[r²SCAN+rVV10] C16H12BrN [C2]: magnitude of CQ(Br) = 554 MHz, frequency of the uppermost Br NQR line = 277 MHz
[r²SCAN] CaSi3Zn4 [P4/mmm]: magnitude of CQ(Zn) = 3.87 MHz, frequency of the uppermost Zn NQR line = 1.05 MHz
[r²SCAN+rVV10] C12H32Cl2MgN4O6 [P-1]: magnitude of CQ(Cl) = 4.74 MHz, frequency of the uppermost Cl NQR line = 2.50 MHz
[r²SCAN+U] CoF4Na2 [Pbam]: magnitude of CQ(Co) = 90.9 MHz, frequency of the uppermost Co NQR line = 18.5 MHz
[r²SCAN] HfOS [P213]: magnitude of CQ(O) = 1.60 MHz, frequency of the uppermost O NQR line = 0.479 MHz, Vzz(S) = -1.93 ×10²¹ V/m², asymmetry parameter η of the S EFG tensor = 0.00, magnitude of CQ(S) = 3.23 MHz, frequency of the uppermost S NQR line = 1.62 MHz
[r²SCAN] Co3MnNb2 [R-3m]: magnitude of CQ(Mn) = 16.3 MHz, frequency of the uppermost Mn NQR line = 4.88 MHz, Vzz(Co) = -3.87 ×10²¹ V/m², asymmetry parameter η of the Co EFG tensor = 0.79, magnitude of CQ(Co) = 39.3 MHz, frequency of the uppermost Co NQR line = 7.85 MHz
[r²SCAN] Ga2RuSc [P21/m]: magnitude of CQ(Ru) = 50.9 MHz, frequency of the uppermost Ru NQR line = 15.2 MHz, Vzz(Ga) = -6.54 ×10²¹ V/m², asymmetry parameter η of the Ga EFG tensor = 0.87, magnitude of CQ(Ga) = 27.0 MHz, frequency of the uppermost Ga NQR line = 15.1 MHz
[r²SCAN] Cu2Au8Al [C2/m]: magnitude of CQ(Al) = 4.62 MHz, frequency of the uppermost Al NQR line = 1.26 MHz
[r²SCAN] B2Ca3GePt9 [P-3m1]: magnitude of CQ(B) = 0.256 MHz, frequency of the uppermost B NQR line = 0.128 MHz
[r²SCAN] K2O6Se2Zn [R-3m]: magnitude of CQ(O) = 8.30 MHz, frequency of the uppermost O NQR line = 2.48 MHz
[r²SCAN+U] F4FrNbNiO2 [C2]: magnitude of CQ(Nb) = 106 MHz, frequency of the uppermost Nb NQR line = 16.9 MHz
[r²SCAN+rVV10] BaLa2Se4 [Cmcm]: magnitude of CQ(La) = 31.3 MHz, frequency of the uppermost La NQR line = 6.53 MHz
[r²SCAN] B2CNi2Th [I4/mmm]: magnitude of CQ(Ni) = 11.2 MHz, frequency of the uppermost Ni NQR line = 5.58 MHz, Vzz(B) = -1.02 ×10²¹ V/m², asymmetry parameter η of the B EFG tensor = 0.00, magnitude of CQ(B) = 1.00 MHz, frequency of the uppermost B NQR line = 0.500 MHz
[r²SCAN] B2LuO6Rb3 [P-3m1]: magnitude of CQ(B) = 2.61 MHz, frequency of the uppermost B NQR line = 1.30 MHz, Vzz(O) = -7.15 ×10²¹ V/m², asymmetry parameter η of the O EFG tensor = 0.64, magnitude of CQ(O) = 4.43 MHz, frequency of the uppermost O NQR line = 1.24 MHz
[r²SCAN] As4HfNiPd3TiZr [Pm]: magnitude of CQ(Zr) = 11.4 MHz, frequency of the uppermost Zr NQR line = 3.41 MHz, Vzz(Ti) = -0.91 ×10²¹ V/m², asymmetry parameter η of the Ti EFG tensor = 0.61, magnitude of CQ(Ti) = 5.41 MHz, frequency of the uppermost Ti NQR line = 1.11 MHz
[r²SCAN] LaMgPd4Ga2 [R-3m]: magnitude of CQ(Mg) = 1.34 MHz, frequency of the uppermost Mg NQR line = 0.403 MHz, Vzz(Ga) = 4.90 ×10²¹ V/m², asymmetry parameter η of the Ga EFG tensor = 0.00, magnitude of CQ(Ga) = 20.3 MHz, frequency of the uppermost Ga NQR line = 10.1 MHz